r2SCAN-D4//ωB97X-D3(BJ) run on gas-phase ion-pair formation e⁻ + MoO2Cl2(py) → MoOCl2(py)⁺ + O⁻ + e⁻, py: pyridine (remark: not checked against measurements) finished: thermodynamic threshold (T = 0 K) = 11.20 eV
B2GP-PLYP-D3(BJ)//ωB97X-D3(BJ) run on the gas-phase dissociative ionization e⁻ + SeCl(NH2) → Se(NH2)⁺ + Cl + 2 e⁻ (remark: not checked against measurements) finished: thermodynamic threshold (T = 0 K) = 11.04 eV
ωB97M-V//ωB97X-D3(BJ) run on gas-phase electron-impact dissociative ionization C₃F₆ + e⁻ → CF₃CFCF⁺ (rearranged) + F + 2e⁻, parent molecule: hexafluoropropene finished: thermodynamic threshold (T = 0 K) = 12.78 eV
r2SCAN-D4//ωB97X-D3(BJ) run on the gas-phase ion-pair formation e⁻ + AuMe(C2H4) → Au(C2H4)⁺ + CH3⁻ + e⁻ (remark: not checked against measurements) finished: thermodynamic threshold (T = 0 K) = 10.25 eV